Computed values

wurtzite InN in P63mc, -1.5% uniaxial strain along [0001] by PET-OMat-S (machine-learned potential) -> lowest optical phonon at the zone centre (negative if imaginary) 89.86 cm⁻¹
ZrHf2SSe5 in No. 156, +1% strain applied along the [0001] axis by rVV10 -> lowest optical phonon at the zone centre (negative if imaginary) 16.99 cm⁻¹
CoAl3 in No. 221 by PBE -> lowest optical phonon at the zone centre (negative if imaginary) 159.2 cm⁻¹
Sr2NBr in R-3m by PBE -> lowest optical phonon at the zone centre (negative if imaginary) 73.18 cm⁻¹, mean electronic relative permittivity 4.985, long-wavelength refractive index (mean over directions) 2.233
wurtzite SiGe, -1.5% strain applied along the [11-20] axis by vdW-DF-C09 -> lowest optical phonon at the zone centre (negative if imaginary) 60.40 cm⁻¹
ThTe2 in Pnma by PBEsol -> lowest optical phonon at the zone centre (negative if imaginary) 39.91 cm⁻¹
Al4TeSeS2 in No. 156, at 6 gigapascals by rVV10 -> lowest optical phonon at the zone centre (negative if imaginary) 40.73 cm⁻¹
lonsdaleite silicon, (0001)-plane biaxial strain: +3.6% by spline MEAM (force field) -> lowest optical phonon at the zone centre (negative if imaginary) 167.6 cm⁻¹
In2GaPAs2 in No. 44, (100)-plane biaxial strain: +1.5% by PBE -> lowest optical phonon at the zone centre (negative if imaginary) 51.62 cm⁻¹
wurtzite indium(III) antimonide, under +0.75% shear between [0001] and [11-20] by PET-OMat-S (machine-learned potential) -> lowest optical phonon at the zone centre (negative if imaginary) 30.92 cm⁻¹
rutile HfO2 in P42/mnm by PBEsol -> lowest optical phonon at the zone centre (negative if imaginary) 96.28 cm⁻¹
Au4Cd in No. 166 by PET-MAD-S 1.6 (machine-learned potential) -> lowest optical phonon at the zone centre (negative if imaginary) 30.69 cm⁻¹
Ti5Mo2C3N4 in No. 44 by PET-OMAD-S (machine-learned potential) -> lowest optical phonon at the zone centre (negative if imaginary) 87.82 cm⁻¹
Ga3P2As in No. 156 by PBEsol -> lowest optical phonon at the zone centre (negative if imaginary) 62.62 cm⁻¹
NaLiTaNbO6 in No. 146 by SevenNet-0 (machine-learned potential) -> lowest optical phonon at the zone centre (negative if imaginary) 116.2 cm⁻¹
Ca2Hg3Sn in R-3m by PBE+D3(BJ) -> lowest optical phonon at the zone centre (negative if imaginary) -39.39 cm⁻¹